Compound  System  Functional  Remark  0 K thermochemical limit for the reaction [eV]
gas-phase ion-pair formation e⁻ + AlMe2(hfac) → AlMe2⁺ + hfac⁻ + e⁻  hfac: hexafluoroacetylacetonato  PBE0-D3(BJ)//ωB97X-D3(BJ)  not checked against measurements  8.05
gas-phase electron-impact dissociative ionization Ir(PF₃)₃ + e⁻ → PF₃⁺ + Ir(PF₃)₂ + 2e⁻  -  B2GP-PLYP-D3(BJ)//ωB97X-D3(BJ)  not checked against measurements  13.24
the gas-phase dissociative electron attachment e⁻ + SnCl4(NH3) → SnCl3(NH3)⁻ (as loosely held pieces) + Cl  -  ωB97M-V//ωB97X-D3(BJ)  not checked against measurements  -0.19
dissociative ionization of gaseous WCl₂(NH₂) into WCl(NH₂) + Cl⁺ + 2 e⁻ by electron impact  -  ωB97M-V//ωB97X-D3(BJ)  not checked against measurements; a ground state's spin is unsure  17.63
gas-phase dissociative electron attachment e⁻ + TiCpCl2 → TiCpCl⁻ + Cl  -  ωB97M-V//ωB97X-D3(BJ)  not checked against measurements; a ground state's spin is unsure  3.89
gas-phase dissociative ionization e⁻ + RuCp(CO) → Ru(CO)⁺ + Cp + 2 e⁻  -  CCSD(T)//ωB97X-D3(BJ)  not checked against measurements; a large triples correction  11.36
the gas-phase dissociative electron attachment e⁻ + cyclopentanone → C5H7O (SMILES O=C1[CH]CCC1) + H⁻  -  r²SCAN-D4//ωB97X-D3(BJ)  not checked against measurements  2.94
gas-phase dissociative electron attachment e⁻ + PdCp(NH2) → PdCp + NH2⁻  -  r²SCAN-D4//ωB97X-D3(BJ)  not checked against measurements; a structure keeps a stray imaginary mode  1.95
the gas-phase dissociative electron attachment e⁻ + RuH2Cl → RuH2⁻ + Cl  -  r²SCAN-D4//ωB97X-D3(BJ)  not checked against measurements; a species has a lower, rearranged form  2.71
gas-phase reaction e + CF₃CH₂CF₃ → CF₃CH₂⁺ + CF₃⁻ + e (ion-pair formation, rearranged cation)  parent molecule: 1,1,1,3,3,3-hexafluoropropane  CCSD(T)//ωB97X-D3(BJ)  not checked against measurements  11.48
gas-phase SbO⁺ production via e⁻ + SbO(OH) → SbO⁺ + OH + 2e⁻  -  r²SCAN-D4//ωB97X-D3(BJ)  not checked against measurements  11.84
gas-phase dissociative ionization e⁻ + Hf(MeCp)2(OMe) → Hf(MeCp)2 + OCH3⁺ (rearranged) + 2 e⁻  -  r²SCAN-D4//ωB97X-D3(BJ)  not checked against measurements; a ground state's spin is unsure  12.37
the gas-phase dissociative electron attachment e⁻ + S2F2 → SSF + F⁻  parent molecule: disulfur difluoride  r²SCAN-D4//ωB97X-D3(BJ)  not checked against measurements  -0.14
electron-impact ion-pair formation from gas-phase MoHF₃ giving MoHF₂⁺ and F⁻  -  B2GP-PLYP-D3(BJ)//ωB97X-D3(BJ)  not checked against measurements  10.82
the gas-phase dissociative electron attachment e⁻ + SnMe(NMe2) → Sn(NMe2)⁻ + CH3  -  B2GP-PLYP-D3(BJ)//ωB97X-D3(BJ)  not checked against measurements  1.81
the gas-phase dissociative electron attachment e⁻ + Te(tBu) → Te⁻ + tBu  -  ωB97M-V//ωB97X-D3(BJ)  not checked against measurements  0.08